ScZrFe [C2/m] | r²SCAN | occupation n_3d per Sc atom 1.8 | occupied Sc 3d band centre relative to E$_F$ -1.22 eV | occupation n_4d per Zr atom 3.2 | occupied Zr 4d band centre relative to E$_F$ -1.63 eV | occupation n_3d per Fe atom 6.8 | occupied Fe 3d band centre relative to E$_F$ -2.33 eV